Computed values

| Crystal | Space group | System | Theory | Result |
|---|---|---|---|---|
| NiPd | C2/m | (100) face, d_slab = 17.4 Å | GGA-PBE | mean distance to the nearest neighbour 2.543 Å; distance between the film's outermost nuclei 15.36 Å; shortest distance between two atoms 2.458 Å |
| 4H-Ag | - | (0001) face, d_slab = 4.7 Å | r²SCAN | mean distance to the nearest neighbour 2.906 Å; distance between the film's outermost nuclei 2.393 Å; shortest distance between two atoms 2.906 Å |
| β-GaSe | P63/mmc | sheet, 1 layer | PBE+D3(BJ) | mean distance to the nearest neighbour 2.462 Å; height between the outermost atoms 4.816 Å; lattice constant a 3.770 Å |
| Zn2Hg2BeTe5 | R3m | (11-20) face, d_slab = 6.6 Å | GGA-PBE | mean distance to the nearest neighbour 2.627 Å; distance between the film's outermost nuclei 5.199 Å; shortest distance between two atoms 2.387 Å |